{"compound": "Ti-Au-Al-Ga compound Ti2Au2AlGa", "space_group": "No. 115", "method": "MS1", "theoretical band gap [eV]": 0.74}
{"compound": "B2 rhodium aluminide", "system": "biaxial ε∥ = -1.5%, (001) plane", "method": "HSE", "theoretical band gap [eV]": 0.00}
{"compound": "ordered Ta0.5Nb0.5Mo4", "space_group": "No. 83", "system": "+1% equibiaxial strain in (100), other strain components zero", "method": "GGA-PBEsol", "theoretical band gap [eV]": 0.00}
{"compound": "La-Ce-In compound LaCe2In2", "space_group": "No. 44", "system": "uniaxial strain ε = -0.8% along [100]", "method": "GGA-PBEsol", "theoretical band gap [eV]": 0.00}
{"compound": "Mg4SiGe3N8", "space_group": "P-4", "method": "DD-r²SCANH", "theoretical band gap [eV]": 5.13}
{"compound": "CdIn2GeAs4", "space_group": "I-42m", "method": "SCAN", "theoretical band gap [eV]": 0.00}
{"compound": "Ni-Hg-Au compound Ni10HgAu", "space_group": "No. 12", "system": "strained +2.25% in shear between [010] and [100]", "method": "GGA-PBEsol", "theoretical band gap [eV]": 0.00}
{"compound": "Pb3SnTi2O9 (lead tin titanium oxide)", "space_group": "No. 6", "method": "HSE", "theoretical band gap [eV]": 3.48}
{"compound": "Nb-Ta-V-Al compound Nb2TaV2Al", "space_group": "No. 12", "system": "strained +1.5% in shear between [001] and [010]", "method": "SOGGA", "theoretical band gap [eV]": 0.00}
{"compound": "Ti-Mn-Co-Pb compound TiMnCo4Pb2", "space_group": "No. 129", "method": "GGA-PBEsol", "theoretical band gap [eV]": 0.00}
{"compound": "ZnCdHg4Se2Te4", "space_group": "C2", "method": "evGW0@r²SCAN", "theoretical band gap [eV]": 2.24}
{"compound": "orthorhombic Ag3Sn", "method": "SCAN", "theoretical band gap [eV]": 0.00, "observed": "band gap = 0 eV (a metal, no gap)"}